Calculations on an O atom (bonded to 3 In and 1 Zn; 3.52 Å from the defect) at interstitial H (charge -1; as a hydroxyl; nearest metals In at 2.4 Å, In at 2.7 Å, In at 2.8 Å, In at 2.8 Å and Zn at 3.2 Å) in amorphous ternary oxide containing indium and zinc in a mole ratio of 5 to 1 with DFT-r2SCAN (remark: not checked against measurements; a learned potential made the glass; it may ionize in a larger cell; metals trap two of the electrons, and in HSE06 such forms are almost never as stable as charge +1; includes a lasting rearrangement of the glass; without the cell's charged background, about 0.2 eV higher per unit of positive charge; with the core hole its sign may differ) yield an initial-state ΔBE(O 1s) vs. the O mean in the defect-free film of -0.23 eV and an initial-state contribution to the O 1s binding energy shift, referenced to the same atom with no defect present of 0.22 eV.